[ωB97X-D3(BJ)] gaseous MoMeCl3⁺, doublet, cation of: trichloro(methyl)molybdenum: lowest Hirshfeld spin population on one Cl atom = 0.03, highest Hirshfeld spin population on one Cl atom = 0.08
[ωB97X-D3(BJ)] gaseous MoF4Cl2⁺, doublet, cation of: dichlorotetrafluoromolybdenum: lowest Hirshfeld spin population on one Cl atom = 0.00, highest Hirshfeld spin population on one Cl atom = 0.98